[LDA] BaAl2O4 [P6_322, no. 182], +5.4% shear strain between [1-100] and [0001]: ε_∞ (isotropic average) = 3.050, isotropically averaged refractive index n(λ → ∞) = 1.746; vs measured: unstrained BaAl2O4 (P63): refractive index = 1.683 (at 589 nm)
[PBEsol] Sc5CuS8 [F-43m, no. 216] (remark: doubtful): ε_∞ (isotropic average) = 8.633, average lattice thermal conductivity at 300 K = 3.746 W/(m K), average κ_L at 300 K (isotopically pure) = 3.751 W/(m K), isotropically averaged refractive index n(λ → ∞) = 2.938
[PBEsol] KClF6 [R-3]: ε_∞ (isotropic average) = 2.446, isotropically averaged refractive index n(λ → ∞) = 1.564, linear birefringence (e-ray index minus o-ray index) = 0.040
[GAM] BaSrZnF6 [Imm2]: ε_∞ (isotropic average) = 2.404, isotropically averaged refractive index n(λ → ∞) = 1.550
[PBEsol] pyrochlore Lu2Ti2O7, at 1.5 GPa: ε_∞ (isotropic average) = 6.091, isotropically averaged refractive index n(λ → ∞) = 2.468, linear birefringence (e-ray index minus o-ray index) = 0.000
[r²SCAN] Sb2GeO5 [Cmc21]: ε_∞ (isotropic average) = 4.561, isotropically averaged refractive index n(λ → ∞) = 2.136
[PBEsol] ScSbGa2O6 [Pcc2, no. 27]: ε_∞ (isotropic average) = 4.876, isotropically averaged refractive index n(λ → ∞) = 2.208
[r²SCAN] B2Al4P3As3 [P3m1] (remark: doubtful): ε_∞ (isotropic average) = 8.878, isotropically averaged refractive index n(λ → ∞) = 2.980